Simulation summary

With PBE0-D3(BJ)//ωB97X-D3(BJ), we obtain for the gas-phase dissociative electron attachment e⁻ + Ge(dmamp)2 → Ge(dmamp) + dmamp⁻ (dmamp: 1-dimethylamino-2-methyl-2-propoxo) (remark: not checked against measurements) a thermochemical onset at 0 K of 2.11 eV.

Calculations on dissociative electron attachment to gas-phase SOF yielding SF⁻ + O with PBE0-D3(BJ)//ωB97X-D3(BJ) (remark: not checked against measurements) yield a thermochemical onset at 0 K of 3.26 eV.